Calculated properties

| compound | space group | system | theory | remark | result |
|---|---|---|---|---|---|
| gallium aluminum nitride GaAl2N3 | P3m1, No. 156 | - | WC | doubtful | effective mass of electrons 0.25 m_e |
| La2Cu2AlInGa4 | Pmm2, No. 25 | -1.5% isotropic strain within the (100) plane | r2SCAN | - | longest Ga–X distance (X = first-shell neighbor) 3.036 angstrom; out-of-plane strain ε_⊥ for the (100) orientation 0.909 % |
| scandium yttrium gallium nitride Sc3Y2Ga2N7 | R3m, No. 160 | -1.2% isotropic strain within the (0001) plane | SevenNet-l3i5 (machine-learned potential) | - | E_strained − E_unstrained 4.082 meV/atom; direction-averaged in-plane stress σ_ip (positive for tension) -4.594 GPa |
| Fe-Zn compound FeZn12 | Im-3, No. 204 | - | PBEsol | - | DOS near E_F (about ±0.4 eV) 0.413 states/eV per atom; DOS spin polarization near E_F -13.60 %; highest spin moment of any atom 1.637 Bohr magnetons |